Calculated properties

r²SCAN run on MnFe6Pt (No. 25) finished: calculated band gap E_g = 0.00 eV
TM run on YLuTa2N4 (No. 187), (2,2) superlattice finished: calculated band gap E_g = 0.00 eV
r²SCAN run on ZrSnGe2O8 (Cmmm), 1 + 1 superlattice finished: calculated band gap E_g = 2.51 eV
r²SCAN run on CdZn2BiSb (No. 156), (1,1) superlattice finished: calculated band gap E_g = 0.00 eV
HISS run on TaPt3 (P-6m2) finished: calculated band gap E_g = 0.00 eV
PBEsol run on LuCuSi (No. 194) finished: calculated band gap E_g = 0.00 eV
PBEsol run on MnMoCo2Ni4 (No. 123), (1,1) superlattice finished: calculated band gap E_g = 0.00 eV
PBEsol+D3(BJ) run on Mg2ZnCdSSe3 (No. 8), (1,1) superlattice finished: calculated band gap E_g = 1.44 eV
rSCAN run on Nb2PB (No. 194) finished: calculated band gap E_g = 0.00 eV
HSE06 run on Ca2HfTiSb4 (No. 10), (1,1) superlattice finished: calculated band gap E_g = 0.00 eV
PBEsol+DMFT run on TiCo2AsP (P3m1), 1 + 1 superlattice finished: calculated band gap E_g = 0.00 eV
r²SCAN run on HgGeBiSb (No. 81), (2,2) superlattice finished: calculated band gap E_g = 0.00 eV
r²SCAN run on BaPbTi2S6 (No. 123), (2,2) superlattice finished: calculated band gap E_g = 0.00 eV
PBEsol run on VRu2Zn (No. 225) finished: calculated band gap E_g = 0.00 eV
TPSS run on NbMoC2 (No. 194) finished: calculated band gap E_g = 0.00 eV
vdW-DF-cx run on Zn4SSe3 (No. 121) finished: calculated band gap E_g = 1.53 eV